DFT results

Cd2HgS2Se (space group Imm2), P substituting for Se, 1 in 5 / DFT (LDA) (remark: doubtful: the moment doesn't fit the electron count, so bands are partly filled on this k-mesh) / net μ$_{spin}$ per cell: 0.745 μB / maximum local spin moment: 0.184 μB
(110) HfZrMoZn surface (space group #216), 7.0 Å thick film / HSEsol+SOC / WF: 4.43 eV
ordered PtSe$_{1.6}$Te$_{0.4}$ (space group #2), Se-site Sb (SbSe) (site 1 of 4), sublattice concentration 1/16 / r²SCAN+D3(BJ) / lattice parameter along the a axis: 3.822 angstrom / b: 8.364 angstrom / cell parameter along the c axis: 10.96 angstrom / average distance from the impurity site to the 3 nearest atoms: 2.642 angstrom / ΔV/V (per-atom volumes): -0.414 %
Sn$_{3}$Ge$_{3}$Si$_{8}$ (space group #1), neutral Si-site vacancy (VSi) (site 1 of 8), pure-element reservoirs, 42-atom supercell / DFT-PBEsol / defect formation enthalpy ΔH$_{f}$: 2.91 eV
(010) MoRuAl$_{4}$ surface (space group #65), 16.9 Å thick film / vdW-DF-cx / density of electronic states g(E) within roughly 0.2 eV on either side of the Fermi level: 0.632 states/eV per atom
Hf$_{3}$Ir$_{5}$ (space group #55) / DFT-PBEsol / ΔH$_{f}$: -0.83 eV/atom
(110) Ti$_{2}$Rh surface (space group #139), 4.3 Å thick film / r²SCAN+D3(BJ)-ATM / density of electronic states g(E) within roughly 0.2 eV on either side of the Fermi level: 1.352 states/eV per atom
Li3SrNb4O12 (space group Im-3), neutral Li vacancy, 40-atom cell / r²SCAN+rVV10 / density of electronic states g(E) within roughly 0.4 eV on either side of the Fermi level: 0.116 states/eV per atom
ordered Hf$_{0.5}$Ti$_{0.5}$Ge$_{2}$ (space group #12) / PET-OMat-S (machine-learned potential) / volume per atom: 17.3 Å³ per atom
V$_{6}$Cr$_{7}$ (space group #166), vanadium-site Mo ($\mathrm{Mo_{V}}$) (15-fold site), sublattice concentration 1/24 / DFT-PBEsol / density of electronic states g(E) within roughly 0.4 eV on either side of the Fermi level: 1.071 states/eV per atom
zirconium(IV) oxide (ZrO$_{2}$) (space group #12), (010) facet, 11.8 Å thick film / DFT-HSE06 / electron affinity: 2.09 eV; vs observed: ZrO2 (phase not stated): electron affinity 2.4 eV
(11-20) LaY$_{4}$Se$_{5}$ surface (space group #166), 8.1 Å thick film / DFT-PBEsol / density of electronic states g(E) within roughly 0.2 eV on either side of the Fermi level: 0.617 states/eV per atom
Zn4STeSe2 (space group Pm) / LC-ωPBE / median photon energy hν for optical transitions: 11.32 eV
(10-10) Sc$_{2}$TiB$_{6}$ surface (space group #191), 4.6 Å thick film / DFT-r2SCAN / ⟨d$_{NN}$⟩: 1.937 angstrom / slab thickness d between the centres of the outermost atoms: 3.363 angstrom / smallest interatomic separation: 1.633 angstrom
(110) ScHfZnIn surface (space group #99), 6.7 Å thick film / DFT-PBEsol / density of electronic states g(E) within roughly 0.2 eV on either side of the Fermi level: 1.010 states/eV per atom
Sr5Ga9 (space group C2/m), neutral Sr vacancy (18-fold site), 42-atom cell, Sr-rich / DFT-r2SCAN / defect formation enthalpy ΔH$_{f}$: 1.27 eV
(10-10) ordered W$_{0.625}$Mo$_{0.375}$ surface (space group #155), 10.2 Å thick film / MACE-MPA-0 (machine-learned potential) / surface energy γ: 3.16 J m⁻²
Rh$_{4}$Pt$_{5}$, (110) film, roughly 12 Å in thickness, a {100} face of the cubic parent, outermost platinum substituted with palladium / DFT-PBEsol / WF: 5.18 eV
CaMn$_{7}$O$_{12}$ (space group #204) / DFT-r2SCAN (remark: not the ground state) / density of electronic states g(E) within roughly 0.4 eV on either side of the Fermi level: 0.150 states/eV per atom / spin polarization ratio near the Fermi energy: 99.86 % / maximum local spin moment: 3.559 μB
Ba$_{6}$Ga$_{5}$O (space group #167), neutral Ba-site vacancy (VBa), calculated in a cell of 24 atoms / DFT-r2SCAN / largest host-atom relaxation distance: 0.383 angstrom
NiAs-type aluminum monophosphide (space group #194), neutral P interstitial ($\mathrm{P_{i}}$), calculated in a cell of 48 atoms / DFT-r2SCAN / density of electronic states g(E) within roughly 0.4 eV on either side of the Fermi level: 0.115 states/eV per atom
HfZr4Zn (space group P4/mmm) / r²SCAN+SOC / ΔH$_{f}$: -0.07 eV/atom
NiCu6Ru2 (space group Immm) / PET-OMat-S (machine-learned potential) / Hill-averaged shear modulus G$_{H}$: 52.92 GPa / E$_{Hill}$: 143.8 GPa / maximum zone-centre vibrational frequency of the computational cell: 233.8 cm^-1 / excess enthalpy over a mechanical mixture of I4/mmm NiCu$_{8}$ and I4/mmm NiRu$_{8}$: 205.7 meV per atom / Poisson's ratio (Hill): 0.358 / isotropic aggregate V$_{P}$: 4.988 km/s
Mg$_{14}$ZnGa (space group #187), neutral H in an interstitial position ($\mathrm{H_{i}}$), calculated in a cell of 48 atoms / r²SCAN-L / density of electronic states g(E) within roughly 0.4 eV on either side of the Fermi level: 0.360 states/eV per atom
(110) CsRbTe$_{3}$ surface (space group #36), 20.5 Å thick film / HSE12 / theoretical energy gap: 1.70 eV
L12 PdCu$_{3}$ (space group #221), Pd-site Ag (AgPd), sublattice concentration 1/8 / AM05 (remark: doubtful: it includes the strain energy of another functional's geometry) / substitution energy E$_{sub}$: 0.58 eV
AtCl$_{3}$ (space group #36), Cl-site O (OCl) (site 3 of 3), sublattice concentration 1/24 / rev-vdW-DF2 / net μ$_{spin}$ per cell: 0.916 μB / maximum local spin moment: 0.297 μB
In4AsSb3 (space group C2/m), (010) surface, 10.4 Å film / DFT (LDA) / density of electronic states g(E) within roughly 0.2 eV on either side of the Fermi level: 0.477 states/eV per atom
Y$_{2}$Zr$_{2}$BiSb (space group #63) / DFT (LDA) / density of electronic states g(E) within roughly 0.4 eV on either side of the Fermi level: 0.949 states/eV per atom
(100) ZrNbNO$_{3}$ surface (space group #4), 10.0 Å thick film / DFT-r2SCAN / surface energy γ: 1.36 J m⁻²
(110) LiTaCoAl surface (space group #216), 16.6 Å thick film / DFT (LDA) / WF: 3.62 eV
HfMoN2 (space group Pnma), (010) surface, 6.0 Å film / PET-OMAD-S (machine-learned potential) / surface energy γ: 2.27 J m⁻²